Calculated properties

compound  space group  case  observed  functional  remark  result
wurtzite ZnO alloyed with Mg at 75% of the cation sites  -  σ = 0, single SQS configuration, Mg36Zn12O48  -  DFT-r2SCAN  not checked against measurements  kt² 21.5 %
polar orthorhombic ZrO2 with Sn substituting for 25% of the cations  -  σ = 0, single SQS configuration, Zr24Sn8O64  -  DFT-PBEsol  not checked against measurements  lattice constant a 5.310 Å; unit-cell dimension along the b axis 5.038 Å; unit-cell parameter c 5.089 Å
aluminum at the (001) twist boundary (Σ5) of fcc iridium  -  substituted for Ir, areal solute concentration 2.71 atoms/nm²  -  LAK + Landauer transport  the same calculation in r2SCAN missed its lab check on pure metals' clean boundaries; may not be converged  ΔRA relative to the clean boundary 0.15 fΩ m²; Sharvin-corrected specific resistance 0.774 fΩ m²; mean electron reflection probability 60.6 %; Landauer conductance per unit area 0.7839 ×10¹⁵ S/m²
gas-phase ion-pair formation e⁻ + ZrCl3(OMe) → ZrCl2(OMe)⁺ + Cl⁻ + e⁻  -  -  -  CCSD(T)//ωB97X-D3(BJ)  not checked against measurements  thermochemical threshold at 0 K 8.63 eV
near-interface V_N, Si3N4 on the polar faces of Al0.25Ga0.75N  -  2.3 Å inside the a-Si3N4 layer, measured from interface 2 with the N-face (000-1) of Al0.25Ga0.75N, site bonded to 3 Si atoms  -  TASK  one site in one model; one charge is only metastable; the defect moves or rebonds away from this site; not converged with the cell's size; the same calculation in HSE06 missed its lab check  -1/-2 CTL relative to the Al0.25Ga0.75N VBM 5.31 eV
unsupported (101) nanosheet comprising 16 cationic layers of orthorhombic Pca21-Hf0.5Zr0.5O2  -  P ∥ c, alternating Hf/Zr planes, unpassivated  -  r2SCAN+rVV10  this method missed its lab check; it may have no barrier to the lower form; only metastable  Δd_13,14/d_bulk (cation layers counted from the positive-polarization face) 3.2 %; Δd_14,15/d_bulk (cation layers counted from the positive-polarization face) 6.5 %; Δd_15,16/d_bulk (cation layers counted from the positive-polarization face) -11.6 %
4H-SiC  -  (B_C–B_C) defect complex, 4H polytype, charge +1, spin 1/2, on the quasi-cubic site of C and the quasi-cubic site of C, about C1 symmetry, nucleus: B with 4 Si at 1.94 to 2.12 Å, part of the defect and with the most spin  -  DFT-HSE06  probably depends on the cell's size; in a test radical the isotropic part was over 25% off the all-electron value  ¹¹B Fermi contact term A_iso 7.43 MHz; ¹¹B anisotropic hyperfine constant b (A∥ = a + 2b) 11.1 MHz
single Fe adatom on a free-standing pristine 1H-WSe2 monolayer  -  -  -  RPBE on r2SCAN+rVV10 geometries  the same calculation in r2SCAN+rVV10 missed its lab check; the saddle is unconfirmed  ETS − E_free atom for penetration through the sheet 0.06 eV
clean Ru(0001) surface  -  reaction Ru(tmm)(CO)3 → C7H5O3Ru* + H* (by C-H scission; Ru(tmm)(CO)3 = tricarbonyl(trimethylenemethane)ruthenium) at a full inhibitor layer of methanesulfonic acid (bound by MeSO3H → CH3SO3* + ½ H2; 5.7 per nm²), less one molecule per cell,, surface cell area 1.57 nm², p = 10 Pa  -  transition-state theory on r2SCAN+rVV10  not checked against measurements; the inhibitors move aside, over an unknown barrier; with estimated vibrations  log10 of the forward prefactor in s⁻¹ at 250 °C, with the adsorbed state as the initial state 12.5; log10 of the rate constant from the adsorbed state in s⁻¹ at 250 °C -10.1
a-In–Ga–Zn–O with cation ratio In:Ga:Zn = 10:1:1  -  O atom (bonded to 3 In; 3.80 Å from the defect) at interstitial H (charge +1; as a hydroxyl; nearest metals In at 2.5 Å, In at 2.6 Å, In at 2.8 Å, In at 2.9 Å and In at 2.9 Å)  -  DFT-r2SCAN  not checked against measurements; a learned potential made the glass; the structure isn't a minimum in HSE06; includes a lasting rearrangement of the glass; without the cell's charged background, about 0.2 eV higher per unit of positive charge; with the core hole its sign may differ  initial-state O 1s binding energy relative to the average for oxygen in the defect-free film -0.21 eV; O 1s binding energy shift without final-state effects, relative to the same atom in the absence of the defect -0.18 eV
3C-SiC:Sn (F-43m, 1.56% of C sites, [Sn] = 7.6×10²⁰ cm⁻³)  -  without spin-orbit coupling, periodic arrangement of neutral dopant atoms, undoped bulk r2SCAN cell dimensions  -  HSE06 on r2SCAN geometries  not checked against measurements; other states lie between the host-like edges  calculated HOMO–LUMO gap of the doped supercell over the sampled k-points 0.976 eV
gas-phase dissociative ionization e⁻ + C6H5I → Ph⁺ + I + 2 e⁻  -  parent molecule: iodobenzene  -  B2GP-PLYP-D3(BJ)//ωB97X-D3(BJ)  this method's mean absolute error is over its lab check's limit  thermochemical threshold at 0 K 11.06 eV
TiCpCl3 adsorbed on Si-terminated C54-TiSi2(111) precovered with 7.3 CH3 per nm²  -  simulation cell of 1.36 nm² in the surface plane  -  rev-vdW-DF2  the surface itself rearranges; the layer rearranges into a lower form than its reference; may include a further rebuilding of the surface  longest titanium-carbon bond length in the adsorbate 2.39 Å; length of the longest C-C bond within the adsorbed species 1.42 Å; longest titanium-chlorine bond length in the adsorbate 2.26 Å
a-In–Ga–Zn–O with cation ratio In:Ga:Zn = 3:1:2  -  H atom (of a hydroxyl; nearest O at 0.975 and 2.16 Å; its O has Zn at 1.94 Å (which has 4 O), Zn at 2.11 Å (4 O), In at 2.30 Å (6 O)) at interstitial H (charge +1; as a hydroxyl; nearest metals Zn at 2.3 Å, Zn at 2.5 Å, Zn at 2.5 Å, In at 2.6 Å and In at 2.7 Å)  -  LAK on r2SCAN geometries  such values missed their lab check, which had only other elements; a learned potential made the glass  ²H quadrupole coupling constant C_Q 0.265 MHz; electric field gradient asymmetry parameter 0.01
amorphous In-Ga-Zn oxide (In:Ga:Zn = 1:3:2)  -  O atom (bonded to 1 Ga and 3 Zn; 3.45 Å from the defect) at an O vacancy holding one H (charge +1; as H on metal; the missing O was bonded to 1 In, 1 Ga and 2 Zn; nearest metals Ga at 1.8 Å, Zn at 1.9 Å, In at 2.4 Å, Zn at 2.6 Å and Ga at 3.6 Å)  -  HSE06 on r2SCAN geometries  such values missed their lab check; a learned potential made the glass  ¹⁷O quadrupolar coupling constant C_Q -2.97 MHz
MeOH adsorbed on bare monoclinic HfO2(001)  -  coverage 0.95 per nm², intact  -  RPBE-D3//r2SCAN+rVV10  the surface is metastable, as it has a lower form; at best metastable, as a reacted form is lower in r2SCAN+rVV10  binding energy to the surface (negative if bound) -1.28 eV
reaction of [Cu(H2O)6]²⁺ with S2O3²⁻ in water to give [Cu(S2O3)(H2O)3] and 3 H2O  -  ligand, in any protonation state: thiosulfate  -  PBE0-D3(BJ)/SMD//B3LYP-D4 with no outer waters  the same calculation in ωB97M-V/SMD missed its lab check; the method's mean absolute error on like measurements is 8.8 log units  log K for binding at 25 °C 20.1
non-crystalline InGaZnO4 formed by cooling at 3 kelvin per picosecond  -  O atom (neighbours Ga at 1.94 Å (which has 5 O), Zn at 2.06 Å (4 O), In at 2.25 Å (5 O), In at 2.31 Å (5 O); 2.73 Å from the defect) at an O vacancy holding one H (charge +1; as H on metal; the missing O was bonded to 3 In and 1 Zn; nearest metals Zn at 2.0 Å, In at 2.0 Å, In at 2.7 Å, In at 3.1 Å and Ga at 3.3 Å)  -  HSE06 ΔSCF on r2SCAN geometries  not checked against measurements; a learned potential made the glass; without the cell's charged background, about 0.2 eV higher per unit of positive charge  O 1s core-level binding energy shift relative to the O average in the defect-free film 0.16 eV
amorphous Ga-Zn oxide (Ga:Zn = 1:5)  -  Zn atom (bonded to 4 O; 3.66 Å from the defect) at an O vacancy (charge 0; the missing O was bonded to 1 Ga and 3 Zn; nearest metals Zn at 1.3 Å, Zn at 1.6 Å, Zn at 1.8 Å, Ga at 2.3 Å and Zn at 3.3 Å)  -  LAK on r2SCAN geometries  such values missed their lab check; a learned potential made the glass  C_Q (e²qQ/h) of ⁶⁷Zn 21.5 MHz
diamond cubic Si  Fd-3m  B on Si's site next to N on Si's site, charge -1, spin 1/2, about C3v symmetry, nucleus: Si with 4 Si at 2.35 to 2.36 Å, 3.42 Å from the atom with the most spin, mean of 3 alike  -  r2SCAN on HSE06 geometries  sensitive to the k-mesh; the isotropic part lacks core polarization  isotropic HFCC of ²⁹Si -51.4 MHz; silicon-29 dipolar hyperfine coupling constant (A∥ − A_iso)/2 -2.92 MHz
clean Cu(111) surface  -  HCOOH adsorbed, surface cell area 0.88 nm², p = 10 Pa  -  transition-state theory on optB88-vdW//r2SCAN+rVV10  not checked against measurements  log₁₀ of the equilibrium fractional surface coverage of the undissociated molecule at 250 °C, reactions excluded -7.9
intermediate in the aqueous cleavage of the Si-Cl bond of Si(SiH3)3-Cl (a cluster model of silicon after a halogen's etch) by F⁻  -  6 further explicit waters, etchant at 1 mol/L, associative path; at this point: adduct  -  ωB97M-V/SMD//B3LYP-D4  -  Wiberg bond index of the Si–Cl bond to the leaving group 0.31; IAO net charge q(Si) of the central atom 0.42 e; net atomic charge of the leaving Cl from IAO population analysis -0.67 e; Wiberg bond index of the newly formed Si–F bond 0.41
alpha-quartz SiO2  P3221  (H_i–F_O) defect complex, charge -1, spin 1/2, about C1 symmetry, nucleus: H with 2 Si at 1.63 to 1.82 Å, part of the defect, 1.82 Å from the atom with the most spin  -  DD-PBE0 on HSE06 geometries  this charge is never the stable one  isotropic ¹H HFCC a_iso 409 MHz; T(¹H) (A∥ = A_iso + 2T) 3.20 MHz; spin density integrated over the atom's Voronoi cell 0.240 electrons
gas-phase dissociative electron attachment e⁻ + InMe(NH2) → InMe + NH2⁻  -  -  -  PBE0-D3(BJ)//ωB97X-D3(BJ)  not checked against measurements  thermochemical threshold at 0 K 1.08 eV
conversion of adsorbed CH3CH and adsorbed oxygen into adsorbed CH2CH and adsorbed OH on W(110)  -  -  -  harmonic transition-state theory on rev-vdW-DF2  this method missed its lab check on barriers  log10 of the forward rate constant in site⁻¹ s⁻¹ at 200 °C and unit coverages -0.9; log10 of the forward rate constant in site⁻¹ s⁻¹ at 300 °C and unit coverages 1.6; log10 of the forward rate constant in site⁻¹ s⁻¹ at 400 °C and unit coverages 3.3; log10 of the reverse reaction rate per site in s⁻¹ at unit coverages and 300 °C 5.6
Si0.5Ge0.5(100)-(2×1), with one H on each dimer atom, after adsorbing 2.4 HCl per nm²  -  lateral cell area of 1.23 nm²  -  r2SCAN+rVV10  a rebuilt layer, which a real surface needn't reach; one random arrangement of the alloy  mean Bader charge before the modification, lifted surface Si bonded to 3 Cl of the added atoms 0.86 e; mean q_Bader(Si) after modification, lifted surface Si bonded to 3 added Cl atoms 2.23 e; d_avg of uncleaved silicon–germanium back bonds before the surface is modified (surface Si subsequently raised and coordinated by 3 added Cl) 2.444 Å; avg. Si–Ge backbond length, post-modification (intact bonds only, raised surface Si with 3 added Cl attached) 2.356 Å
transition state of the gas-phase reaction CoCp(CO) + Si(OH)(NH2)3 → CoH(OSi(NH2)3)Cp(CO)  -  singlet path; second reactant: a molecular model of a silanol on nitride; surface modeled: silicon nitride  -  ωB97X-D3(BJ)  -  unsigned imaginary frequency νi 1173 cm⁻¹; Hirshfeld charge of the first reactant fragment 0.15 e
m-HfO2(001) on a-SiO2  -  Hf atom (bonded to 5 O at 2.02 to 2.44 Å and 1 Hf at 3.73 Å; 2.1 Å from the defect's centre; 1.5 Å into the monoclinic HfO2 from the interface) at an O vacancy (charge -2; 1.8 Å into the monoclinic HfO2 from the interface) in a stack  -  r2SCAN ΔSCF on HSE06 geometries  atoms' shifts narrowly missed their lab check; one small model of the interface; the frozen core made Hf's shifts 21% too large in test molecules  Hf 4f core-level shift relative to the mean binding energy inside the defect-free monoclinic HfO2 -1.65 eV
ZnO  P63mc  inversion domain boundary of the type IDB* on (10-10), under 2% compressive biaxial strain in the plane, repeated every 32 Å  -  TASK on r2SCAN geometries  not checked against measurements; a shift away from the gap comes only from the repetition  calculated narrowing of the energy gap Eg 0.014 eV; valence band maximum relative to that of the perfect crystal 0.025 eV; ΔEc relative to the perfect crystal (positive = higher in energy) 0.011 eV
SiMe3Cl adsorbed on TiN(111), with a full layer of NH in the places of the next N  -  associative (non-dissociative) adsorption at 1.08 nm⁻²  -  RPA@PBEsol//r2SCAN+rVV10  not checked against measurements; an idealized termination  binding energy to the surface (negative if bound) -0.38 eV
rhombohedral Bi2Te3  R-3m  interstitial C  -  DD-RSH-CAM  -  C–Te nearest-neighbour bond length for charge +4 2.20 Å; C–Te nearest-neighbour bond length for charge +2 2.22 Å; C–Te nearest-neighbour bond length for charge -2 2.11 Å
Pd2Si  P-62m  -  formation enthalpy -240 kJ/mol (298 K)  RPBE on rescaled r2SCAN geometries  -  formation energy per atom -0.66 eV/atom